* α-quartz silica, Si vacancy neighboring P replacing Si (VSi–PSi), charge 0, spin 1/2, about C1 symmetry, nucleus: Si with 4 O at 1.61 to 1.62 Å, 3.11 Å from the atom with the most spin: PBEsol on HSE06 geometries spin-up minus spin-down electron count in the atom's Voronoi cell 0.000 electrons
* Cu segregated at the Σ5 (310)[001] symmetric tilt grain boundary in bcc Mo, most stable site, one solute atom per 0.78 nm²: r2SCAN d_min(Cu-Mo) at the Cu solute 2.55 Å, net Bader charge of the Cu solute -0.47 e, volume of the Voronoi polyhedron around the Cu solute 16.0 Å³
* amorphous InGaZnO4 of low density (5.24 g/cm³), In atom (with a share of the trapped electrons; neighbours O at 2.17, 2.23, 2.25 and 2.35 Å; nearest metal Ga at 2.70 Å; 1.94 Å from the defect) at an O vacancy (charge 0; the missing O was bonded to 1 In, 1 Ga and 1 Zn; nearest metals Ga at 1.5 Å, In at 1.9 Å, Zn at 3.0 Å, Zn at 3.4 Å and Zn at 3.7 Å): r2SCAN (remark: such values missed their lab check, which had only other elements; a learned potential made the glass) QCC C_Q for In-115 282 MHz, quadrupole asymmetry parameter η 0.23
* defect-pyrochlore NaNbO3, stress-free, space group Fd-3m: r²SCAN+rVV10 (remark: not checked against measurements; the defect-pyrochlore cell is probably only metastable; the defect-pyrochlore cell's phonons weren't tested) average length of the bonds to sodium 2.615 Å, ECoN(Na) 6, average length of the bonds to niobium 1.975 Å, ECoN(Nb) 6
* dissociation of IrO2F into IrO2 and F in the gas phase: B2GP-PLYP-D3(BJ)//ωB97X-D3(BJ) (remark: not checked against measurements) D_0 4.13 eV
* amorphous Al2O3 surface bearing 7.2 OH groups per nm², reaction Hf(OiPr)4 → Hf(OiPr)3* + OiPr* (Hf(OiPr)4 = tetraisopropoxohafnium), 2.22 nm² cell: HSE06-D3(BJ)//r²SCAN+rVV10 (remark: r2SCAN+rVV10 missed its lab check on barriers; a higher saddle may lie on the way; an unconfirmed saddle; one patch of a glass that a learned potential made; other bonds change too; the saddle may be that of another motion; the slab has a lower form) transition-state energy relative to the separated reactants -2.63 eV
* bare Ru(0001) versus methylated amorphous SiO2 (a model of SiOCH), with 2.8 Si-CH3 and 1.4 OH per nm², initial uptake of bis(cyclopentadienyl)ruthenium after the inhibitor trimethoxy(propyl)silane (100 Pa; a layer with a one-molecule gap in each cell wherever it stays), precursor at 10 Pa: transition-state theory on rev-vdW-DF2//r²SCAN+rVV10 (no better than guessing on published processes) (remark: this method missed its lab check on sticking probabilities; first steps on ideal surfaces, not a film's selectivity; one patch of a glass that a learned potential made; the slab may have a lower form; this approach missed its lab check on selectivity; uptake on Ru(0001) is rough; uptake on SiOCH may be too low) log10 of the uptake rate ratio of Ru(0001) to SiOCH at 150 °C 19.2, log10 of the uptake rate ratio of Ru(0001) to SiOCH at 250 °C 14.6, log10 of the uptake rate ratio of Ru(0001) to SiOCH at 350 °C 11.7
* Al2Pd (space group Fm-3m): RPBE//rev-vdW-DF2 (remark: not checked against measurements; counts from a falsely ferromagnetic state of an element) harmonic formation free energy at 200 °C -0.588 eV atom⁻¹, harmonic formation free energy at 300 °C -0.586 eV atom⁻¹, harmonic formation free energy at 400 °C -0.584 eV atom⁻¹
* one Sn atom on a free-standing octahedral (1T) ZrS2 monolayer missing one S atom from its upper face, at the transition state for passing through: r²SCAN+rVV10 signed height from the midplane of the layer, positive above -1.41 Å, Bader partial charge of tin 0.27 e, Hirshfeld spin population of Sn, N↑ − N↓ 0.01 μB, spin moment of the whole cell (N↑ − N↓) 0 μB, shortest Sn–S interatomic distance 2.37 Å, shortest Sn–Zr interatomic distance 2.77 Å
* amorphous SiBCN with 8 at.% H (Si28B24N54C8H10 model), reaction Si-C + NH3 → Si-NH2 + H-C of one molecule with one Si-C bond, lowest found in a search over such bonds: rev-vdW-DF2 on r²SCAN+rVV10 geometries (remark: the same calculation in r2SCAN+rVV10 missed its lab check on reaction energies; the glass is a bond-switching model; this glass's gap and easiest reactions may be those of defects; the attacked bond doesn't fully break) energy change on reaction, starting from the free gas and the gas-free glass (negative when favoured) -2.43 eV
* polar orthorhombic (Pca21) ZrO2 with Y on 12.5% of the cation sites and Nb on 12.5% of the cation sites, stress-free, one quasi-random Zr24Y4Nb4O64 cell, uniform polarization reversal with oxygen crossing the cation planes, through Pbcm: r²SCAN+rVV10 mean anion shift relative to the cation sublattice 0.710 Å, Z* of an anion averaged over its travel -2.01 e
* aqueous reaction between Ge(OH)3(OGeF2(OH)) and H3PO4 that yields P(O)(OH)2(OGeF2(OH)) plus Ge(OH)4, undissociated molecules at 1 mol/L in pure water, no explicit solvent: r²SCAN-D4/SMD//B3LYP-D4 (remark: checked against only a few measurements) change in Gibbs energy on reaction at 25 °C 15.4 kJ mol⁻¹